Calculated properties

PtO2 (space group C2/m), temperature: 300, grain: 20 / r²SCAN / isotropic average of the lattice thermal conductivity tensor at room temperature without isotopic disorder (phonon Boltzmann equation, r2SCAN meta-GGA): 113.97 W/mK / τ<sub>4ph</sub>⁻¹/τ<sub>tot</sub>⁻¹ for heat-carrying modes (r2SCAN-BTE, T = 300 K): 4 % / mean free path above which phonons carry half of the heat at room temperature (Boltzmann transport, r²SCAN): 213.2 nm
orthorhombic Ta<sub>3</sub>N<sub>5</sub> / r²SCAN / isotropic average of the lattice thermal conductivity tensor at room temperature without isotopic disorder (phonon Boltzmann equation, r2SCAN meta-GGA): 13.71 W/mK / τ<sub>4ph</sub>⁻¹/τ<sub>tot</sub>⁻¹ for heat-carrying modes (r2SCAN-BTE, T = 300 K): 6 %
CaIr<sub>2</sub>P<sub>2</sub> (space group P3<sub>2</sub>21, trigonal) / r²SCAN / isotropic average of the lattice thermal conductivity tensor at room temperature without isotopic disorder (phonon Boltzmann equation, r2SCAN meta-GGA): 4.93 W/mK / τ<sub>4ph</sub>⁻¹/τ<sub>tot</sub>⁻¹ for heat-carrying modes (r2SCAN-BTE, T = 300 K): 3 %
pyrochlore NaSbO<sub>3</sub> / r²SCAN / isotropic average of the lattice thermal conductivity tensor at room temperature without isotopic disorder (phonon Boltzmann equation, r2SCAN meta-GGA): 3.78 W/mK / τ<sub>4ph</sub>⁻¹/τ<sub>tot</sub>⁻¹ for heat-carrying modes (r2SCAN-BTE, T = 300 K): 14 %
Na<sub>3</sub>MoO<sub>3</sub>F<sub>3</sub> (space group R3, rhombohedral) / r²SCAN / isotropic average of the lattice thermal conductivity tensor at room temperature without isotopic disorder (phonon Boltzmann equation, r2SCAN meta-GGA): 2.11 W/mK / τ<sub>4ph</sub>⁻¹/τ<sub>tot</sub>⁻¹ for heat-carrying modes (r2SCAN-BTE, T = 300 K): 12 %